DFT results

formula & case & method & remark & barrier along the proposed path, relative to the adsorbed reactant [eV] \\
\hline
the reaction Mo(acac)3* → Mo(acac)2* + acac* on Mo(110) precovered with 1.1 acac per nm² & 1.75 nm² cell, acac: acetylacetonate & r2SCAN+rVV10//rev-vdW-DF2 & the same calculation in rev-vdW-DF2 missed its lab check on clean surfaces' barriers; the layer rearranges into a higher form than its reference, and a lower one may exist; the barrier may be far too high, as the path may not begin at the reactant's lowest pose; close to its periodic image, so may depend on the cell's size; the search may have missed a lower arrangement of the layer; no saddle, and the path may rise further & 0.49 \\